| formula | symmetry | system | functional | remark | result |
|---|---|---|---|---|---|
| C14 TaCo2 | P63/mmc | - | WC | - | density of states within about 0.4 eV of the Fermi level 1.430 states/eV per atom |
| Ta$_5$Mn$_4$Ni | P4/mmm, No. 123 | ε$_{biax}$ = +3% in the (001) plane, all other strains zero | PBEsol | - | computed band gap 0.0 eV |
| CaLaZn | I4mm | +0.8% uniaxial strain along [100] | PBEsol | - | density of states within about 0.2 eV of the Fermi level 0.826 states/eV per atom; mean Fermi velocity 2.875 10⁵ m/s; energy relative to the unstrained cell 0.272 meV/atom; uniaxial stress, positive in tension 0.375 GPa |
| Nb$_4$TeS$_7$ | P3m1, No. 156 | - | GFN1-xTB (tight binding) | doubtful: it relaxed to a cell whose proportions differ from the given one's by over 8% | volume 16 Å³/atom |
| LiNbRhIn | F$\bar{4}$3m, No. 216 | - | MACE-MPA-0 (machine-learned potential) | - | longitudinal speed of sound in a polycrystal 5.546 km/s; transverse speed of sound in a polycrystal 3.022 km/s; elastic Debye temperature 398.7 K |
| KLiAgF$_6$ | P$\bar{3}$1c, No. 163 | - | PET-MAD-S 1.6 (machine-learned potential) | without LO-TO splitting | top optical phonon 553 cm-1 |
| UV$_2$ | P6/mmm, No. 191 | - | PBEsol+U | - | volume 16 Å³/atom |
| iron monosilicide (FeSi) | P2$_1$/c, No. 14 | ε = +1.6% along [100], all other strain components zero | r2SCAN | - | density of states within about 0.2 eV of the Fermi level 0.523 states/eV per atom; spin polarisation near the Fermi level -82.33 %; largest spin moment on one atom 1.130 μB; energy relative to the unstrained cell 3.812 meV/atom; uniaxial stress, positive in tension 6.921 GPa |